Calculated properties

We ran transition-state theory on rev-vdW-DF2//r2SCAN+rVV10 on the reaction Ru(chd)(CO)2* + H2 → Ru(chd)(CO)(H2)* + CO on amorphous MoO3 with 4.1 OH per nm² (a model of molybdenum's native oxide), carrying the product of Ru(chd)(CO)3 → Ru(chd)(CO)2* + CO (1.46 nm² cell, gas at 10 Pa) (remark: not checked against measurements; an approximate top, which may be no true saddle; one patch of a glass that a learned potential made; the precursor's own reaction is doubtful; with estimated vibrations) and found that its log10 of the rate constant of the reaction from the adsorbed state in s⁻¹ (250 °C) is -3.5.

When the reaction [C5H7O2]* + Ru(EtCp)(NC4H4) → EtCp* + [C5H7O2]Ru(NC4H4)* (Ru(EtCp)(NC4H4) = (ethylcyclopentadienyl)(pyrrolyl)ruthenium) at a full inhibitor layer of acetylacetone (enol) (bound by Hacac → C5H7O2* + ½ H2; 3.4 per nm²) on TiN(100) (clean surface) (1.78 nm² cell, gas at 10 Pa) is calculated with transition-state theory on rev-vdW-DF2//r2SCAN+rVV10 (remark: not checked against measurements; from a constrained structure, not a true saddle; its electronic state is in doubt; the final products' energy is unknown; with estimated vibrations), the log10 of the net rate per site in s⁻¹, ignoring competing reactions (150 °C) is -78.8, the log10 of the net rate per site in s⁻¹, ignoring competing reactions (250 °C) is -63.9 and the log10 of the net rate per site in s⁻¹, ignoring competing reactions (350 °C) is -53.8.

When triisobutylaluminium adsorbed on a full inhibitor layer of butanethiol (bound by BuSH → C4H9S* + ½ H2; 5.9 per nm²) on clean Mo(110) (1.54 nm² cell) is calculated with rev-vdW-DF2//r2SCAN+rVV10 (remark: not checked against measurements), the molecular adsorption energy (negative if bound) is -0.62 eV.

When tricarbonyl(trimethylenemethane)ruthenium adsorbed on a full inhibitor layer of benzoic acid (bound by PhCOOH + OH* → C7H5O2* + H2O; 3.4 per nm²) on a-SiO₂ slab with 4.1 surface OH per nm² (1.45 nm² cell, gas at 10 Pa) is calculated with transition-state theory on ωB97M-V//r2SCAN+rVV10 (remark: not checked against measurements; one patch of a glass that a learned potential made; the slab has a lower form; with estimated vibrations), the log10 of the equilibrium fractional coverage by the intact molecule, ignoring reactions (250 °C) is -7.7.

When HfCl4 adsorbed on a full inhibitor layer of butylphosphonic acid (bound by BuPO3H2 → PC4H10O3* + ½ H2; 4.8 per nm²) on clean Pt(111) (1.67 nm² cell) is calculated with r2SCAN+rVV10 (remark: not checked against measurements; includes a rearrangement of the surface), the molecular adsorption energy (negative if bound) is -0.97 eV.

When tetrakis(ethylmethylamido)hafnium adsorbed on Si(110), with one H on each top Si atom (1.25 nm² cell) is calculated with HSE06-D3(BJ)//r2SCAN+rVV10 (remark: not checked against measurements; crowded by its periodic images), the molecular adsorption energy (negative if bound) is -0.89 eV.

When the reaction Ru(EtCp)2 → Ru(EtCp)* + EtCp* (Ru(EtCp)2 = bis(ethylcyclopentadienyl)ruthenium) at a full inhibitor layer of (dimethylamino)trimethylsilane (bound by SiMe3(NMe2) → SiC5H14N* + ½ H2; 0.9 per nm²) on bare NiSi(010), in the setting Pnma, whose b is the shortest axis (1.13 nm² cell, gas at 10 Pa) is calculated with transition-state theory on r2SCAN+rVV10 (remark: not checked against measurements; from a constrained structure, not a true saddle; the slab has a lower form; with estimated vibrations), the Arrhenius activation energy of the reaction from the adsorbed state (250 °C) is 1.77 eV, the log10 of the prefactor of the reaction from the adsorbed state in s⁻¹ (250 °C) is 13.0, the log10 of the rate constant of the reaction from the adsorbed state in s⁻¹ (250 °C) is -4.0, the log10 of the reverse rate constant in s⁻¹ (250 °C) is -8.4 and the log10 of the reaction probability per collision (250 °C) is -12.2.

When the reaction C3H3N2* + H* → imidazole at a full inhibitor layer of imidazole (bound by imidazole + OH* → C3H3N2* + H2O; 3.3 per nm²) on a-HfO₂ slab with 6.7 surface OH per nm² (1.19 nm² cell) is calculated with r2SCAN+rVV10 (remark: one patch of a glass that a learned potential made), the Bader charge of the reacting Hf atom at the transition state is 2.69 e, the Bader charge of the reacting O atom at the transition state is -1.32 e and the Bader charge of the reacting H atom at the transition state is 0.59 e.

We ran transition-state theory on optB88-vdW//r2SCAN+rVV10 on bis(ethylcyclopentadienyl)ruthenium adsorbed on a full inhibitor layer of (dimethylamino)trimethylsilane (bound by SiMe3(NMe2) → SiC5H14N* + ½ H2; 1.9 per nm²) on clean Cu(110) (1.08 nm² cell) (remark: not checked against measurements; with estimated vibrations) and found that its Arrhenius activation energy of molecular desorption (250 °C) is 0.89 eV, its log10 of the rate constant of molecular desorption in s⁻¹ (150 °C) is 7.6, its log10 of the rate constant of molecular desorption in s⁻¹ (250 °C) is 9.7 and its log10 of the rate constant of molecular desorption in s⁻¹ (350 °C) is 11.0.

When MoCl5 adsorbed on a full inhibitor layer of 3-hexyne (bound by hexyne → C6H9* + H*; 2.6 per nm²) on bare C54 TiSi₂(001) surface (1.57 nm² cell, gas at 10 Pa) is calculated with transition-state theory on r2SCAN+rVV10 (remark: not checked against measurements; the adsorbed precursor has a lower state, perhaps behind a barrier; the slab has a lower form; with estimated vibrations), the log10 of the equilibrium fractional coverage by the intact molecule, ignoring reactions (400 °C) is 0.0.

We ran r2SCAN+rVV10 on an inhibitor layer of aniline (bound by aniline → C6H6N* + ½ H2) on uncovered cubic TaN(100) in a distorted form (1.54 nm² cell, 0.6 molecules per nm²) (remark: its electronic state is in doubt) and found that its work function is 3.11 eV.

When WF6 adsorbed on a full inhibitor layer of aniline (bound by aniline → C6H6N* + ½ H2; 2.7 per nm²), less one molecule per cell, on clean W(110) (1.48 nm² cell) is calculated with transition-state theory on r2SCAN+rVV10 (remark: not checked against measurements; with estimated vibrations), the Arrhenius activation energy of molecular desorption (400 °C) is 3.36 eV, the log10 of the prefactor of molecular desorption in s⁻¹ (400 °C) is 17.7, the log10 of the rate constant of molecular desorption in s⁻¹ (250 °C) is -14.7, the log10 of the rate constant of molecular desorption in s⁻¹ (400 °C) is -7.5 and the log10 of the rate constant of molecular desorption in s⁻¹ (550 °C) is -2.9.

We ran transition-state theory on optB88-vdW//r2SCAN+rVV10 on AsH3 adsorbed on Ge(100)-(2×1):H with one H per dimer atom (1.28 nm² cell) (remark: not checked against measurements) and found that its log10 of the rate constant of molecular desorption in s⁻¹ (150 °C) is 12.7 and its log10 of the rate constant of molecular desorption in s⁻¹ (250 °C) is 13.0.

When the reaction O-H* + Ru(EtCp)2 → O-Ru(EtCp)* + EtCpH (Ru(EtCp)2 = bis(ethylcyclopentadienyl)ruthenium) at a full inhibitor layer of butylphosphonic acid (bound by BuPO3H2 → PC4H10O3* + H*; 2.8 per nm²) on wz-CoO(0001) with 5.7 bridging OH nm⁻², as a model of the native oxide on cobalt (1.40 nm² cell) is calculated with r2SCAN+rVV10 (remark: an unconfirmed saddle), the Bader charge of the reacting H atom at the transition state is 0.50 e, the Bader charge of the reacting Ru atom at the transition state is 0.79 e and the Bader charge of the reacting C atom at the transition state is -0.23 e.

When the reaction C2H5S* → C2H5* + S* at a full inhibitor layer of diethyl sulfide (bound by Et2S → C2H5S* + C2H5*; 2.5 per nm²) on clean Ru(0001) (1.57 nm² cell) is calculated with rev-vdW-DF2//r2SCAN+rVV10 (remark: r2SCAN+rVV10 missed its lab check on layers' densities and losses; the products may lie far above their lowest places), the reaction energy (to the adsorbed products) is -0.35 eV.

When the reaction O-H* + ZnEt2 → O-ZnEt* + C2H6 (ZnEt2 = diethylzinc) at a full inhibitor layer of aniline (bound by aniline + OH* → C6H6N* + H2O; 4.5 per nm²), less one molecule per cell, on a-Al₂O₃ slab with 7.2 surface OH per nm² (1.11 nm² cell) is calculated with optB88-vdW//r2SCAN+rVV10 (remark: not checked against measurements; one patch of a glass that a learned potential made; the slab has a lower form), the transition-state energy (relative to the separated reactants) is 0.28 eV, the shift of the transition-state energy by the inhibitor (inhibited less uninhibited surface, each at its best site) is 0.91 eV, the reaction energy (from the separated reactants to the adsorbed products) is -1.36 eV and the reaction energy (from the separated reactants to the separated products) is -1.52 eV.

We ran optB88-vdW//r2SCAN+rVV10 on the reaction Hf(OtBu)4 → Hf(OtBu)3* + OtBu* (opening one of the surface's Si-N bonds; Hf(OtBu)4 = tetrakis(tert-butoxo)hafnium) on amorphous Si3N4 with 4.3 F and 4.3 NH per nm² (1.16 nm² cell) (remark: r2SCAN+rVV10 missed its lab check on barriers; a higher saddle may lie on the way; crowded by its periodic images; its edge-sharing tetrahedra may be unusually reactive; one patch of a glass that a learned potential made; the slab has a lower form) and found that its activation barrier (from the adsorbed state) is 0.54 eV and its transition-state energy (relative to the separated reactants) is -1.07 eV.

When the reaction RuCp2 → Ru(C5H5)* + C5H5* (RuCp2 = bis(cyclopentadienyl)ruthenium) on model Ru native oxide: disordered RuO₂ overlayer on Ru(0001), 3.8 OH per nm² (1.57 nm² cell) is calculated with rev-vdW-DF2//r2SCAN+rVV10 (remark: r2SCAN+rVV10 missed its lab check on barriers; a lower path may exist; a structure isn't fully relaxed; its electronic state is in doubt; one patch of a glass that a learned potential made; the saddle may be that of another motion), the activation barrier (from the adsorbed state) is 1.65 eV and the transition-state energy (relative to the separated reactants) is 0.75 eV.

We ran r2SCAN+rVV10 on the reaction O-H* + Mo(MeCp)(CO)2(NO) → O-Mo(CO)2(NO)* + MeCpH (Mo(MeCp)(CO)2(NO) = dicarbonyl(methylcyclopentadienyl)(nitrosyl)molybdenum) on a-Ta₂O₅ slab with 4.7 surface OH per nm² (1.27 nm² cell) (remark: one patch of a glass that a learned potential made; the slab has a lower form) and found that its Bader charge of the reacting O atom at the transition state is -1.28 e, its Bader charge of the reacting H atom at the transition state is 0.48 e and its Bader charge of the reacting Mo atom at the transition state is 1.71 e.

When tricarbonyl(trimethylenemethane)ruthenium adsorbed on a full inhibitor layer of aniline (bound by aniline → aniline*; 1.3 per nm²), less one molecule per cell, on bare Ir(111) (1.59 nm² cell, gas at 10 Pa) is calculated with transition-state theory on optB88-vdW//r2SCAN+rVV10 (remark: not checked against measurements; with estimated vibrations), the log10 of the equilibrium fractional coverage by the intact molecule, ignoring reactions (250 °C) is 0.0.

When the reaction O-[C5H13O2Si]* + MoCl5 → O-MoCl4* + [C5H13O2Si]Cl at a full inhibitor layer of trimethoxy(propyl)silane (bound by Si(nPr)(OMe)3 + H* → SiC5H13O2* + CH4O; 2.0 per nm²), less one molecule per cell, on amorphous WO₃ with 4.1 × 10¹⁴ OH/cm² (model of W native oxide) (1.46 nm² cell, gas at 10 Pa) is calculated with transition-state theory on optB88-vdW//r2SCAN+rVV10 (remark: not checked against measurements; an unconfirmed saddle; one patch of a glass that a learned potential made; with estimated vibrations), the log10 of the rate constant of the reaction from the adsorbed state in s⁻¹ (400 °C) is 1.8.